First-principles data

Within DFT (PBEsol), Al1 Cd2 Cu1 Se4 (I-42m) is found to have a computed band gap of 0.51 eV.